Simulation summary

* Co$_{2}$Ni$_{5}$Ir (Immm, orthorhombic): r2SCAN meta-GGA real part ε$_{1}$ of the complex permittivity for 633 nm light -16, imaginary permittivity ε″ at 633 nm 32
* Zr4C3N (Pm-3m): r2SCAN meta-GGA real part ε$_{1}$ of the complex permittivity for 633 nm light 5.0, imaginary permittivity ε″ at 633 nm 9.4
* EuCoOS (P6$_{3}$mc, hexagonal): r2SCAN meta-GGA real part ε$_{1}$ of the complex permittivity for 633 nm light 3.2, imaginary permittivity ε″ at 633 nm 2.7
* PtCu$_{2}$Au (Pmmm, orthorhombic): r2SCAN meta-GGA real part ε$_{1}$ of the complex permittivity for 633 nm light -9.9, imaginary permittivity ε″ at 633 nm 22
* BiGaAsO$_{6}$ (P$\bar{3}$1c, trigonal): r2SCAN meta-GGA real part ε$_{1}$ of the complex permittivity for 633 nm light 3.5, imaginary permittivity ε″ at 633 nm 3.0
* Cu2Au3Zn3 (P-62m): r2SCAN meta-GGA real part ε$_{1}$ of the complex permittivity for 633 nm light -10, imaginary permittivity ε″ at 633 nm 10
* V$_{3}$AlH$_{3}$ (Pm$\bar{3}$n, cubic): r2SCAN meta-GGA real part ε$_{1}$ of the complex permittivity for 633 nm light 5.2, imaginary permittivity ε″ at 633 nm 35
* Mg3Sn5 (P4/mmm): r2SCAN meta-GGA real part ε$_{1}$ of the complex permittivity for 633 nm light -32, imaginary permittivity ε″ at 633 nm 21
* Ca$_{3}$Pd$_{4}$Al$_{2}$ (C2/m, monoclinic): r2SCAN meta-GGA real part ε$_{1}$ of the complex permittivity for 633 nm light -7.0, imaginary permittivity ε″ at 633 nm 6.4
* Ba$_{4}$Sc$_{3}$UO$_{12}$ (Im$\bar{3}$m, cubic): r2SCAN meta-GGA real part ε$_{1}$ of the complex permittivity for 633 nm light 4.0, imaginary permittivity ε″ at 633 nm 0.46
* YPd$_{6}$Au$_{2}$ (P4$_{2}$/mnm, tetragonal): r2SCAN meta-GGA real part ε$_{1}$ of the complex permittivity for 633 nm light -2.1, imaginary permittivity ε″ at 633 nm 18
* TiIr6Ga5 (Immm): r2SCAN meta-GGA real part ε$_{1}$ of the complex permittivity for 633 nm light 8.9, imaginary permittivity ε″ at 633 nm 18